Calculated properties

## Pt3Al (Pm-3m)
DFT (PBEsol) results
bulk modulus K: 254 GPa

## Bi₂S₂Te (#166)
rVV10 results
bulk modulus K: 37 GPa